Computed values

Al5As5Ga2Sb2 [R3m, #160] by DFT (LDA) → V/N 24 A^3/atom
AlB4NSb4 [R3m, #160] by DFT (PBEsol) → V/N 17 A^3/atom